{"compound": "monoclinic HfO₂", "system": "aluminum–vacancy defect pair (Al_Hf–Vac_O), charge 0, spin 1/2, on the O site with 3 Hf at a mean 2.08 Å, about C1 symmetry, nucleus: Hf with 6 O at 2.03 to 2.25 Å, 3.41 Å from the atom with the most spin", "method": "DFT-HSE06", "remark": "hardly checked against measurements for such a metal; the orbital term is left out, and may be large; the isotropic part lacks core polarization", "A_iso(¹⁷⁷Hf) [MHz]": 117, "axial hyperfine constant b of hafnium-177 with A∥ = a + 2b [MHz]": 9.86}
{"compound": "HfZrO₄", "space_group": "Pc", "system": "hafnium vacancy defect, polar orthorhombic phase, Hf and Zr in alternate (001) planes, charge -3, spin 1/2, about C1 symmetry, nucleus: Hf with 7 O at 2.04 to 2.26 Å, 3.21 Å from the atom with the most spin", "method": "DFT-HSE06", "remark": "this charge is never the stable one; the isotropic part lacks core polarization", "A_iso(¹⁷⁷Hf) [MHz]": -2.84, "axial hyperfine constant b of hafnium-177 with A∥ = a + 2b [MHz]": -0.12}